First-principles data

ωB97X-D3(BJ) run on gaseous Ru(NH2)(hfac)(CO)2, name: amidodicarbonyl(hexafluoroacetylacetonato)ruthenium finished: Ru-N distance = 1.912 Å, shortest Ru-O distance (center to ligand) = 2.081 Å, longest Ru-O distance (center to ligand) = 2.119 Å, shortest Ru-C distance (center to ligand) = 1.834 Å, longest Ru-C distance (center to ligand) = 1.875 Å, C-Ru-C angle = 90 degrees